First-principles data

Formula, System, Theory, Remark, Result
SiMeCl3 adsorbed on bare Ru(0001), "undissociated, 0.99 molecules/nm²", rev-vdW-DF2, "the same calculation in r2SCAN+rVV10 missed its lab check; at best metastable, as a reacted form is lower in r2SCAN+rVV10", adsorption energy (negative if bound) -0.66 eV
ring fragment cyclo[CH2CH2CH2CH2CHCH] adsorbed on the Al-terminated Al3Ti(110) facet, -, optB88-vdW//rev-vdW-DF2, the same calculation in rev-vdW-DF2 missed its lab check, adsorption energy (negative if bound) -0.65 eV; formation energy (against CH4(g) and H2(g)) 4.57 eV